First-principles data

With r²SCAN on HSE06 geometries, we obtain for the Sn–vacancy complex (Sn_Zn–V_Zn) in wurtzite zinc(II) oxide (P6₃mc, hexagonal) (charge +2, spin 1, about Cs symmetry, nucleus: Zn with 4 O at 1.94 to 2.00 Å, 2.0 Å from the atom with the most spin, mean of 2 alike) an eQV_zz/h (⁶⁷Zn) of 13.2 MHz and a Voronoi spin population of the atom of 0.013 electrons.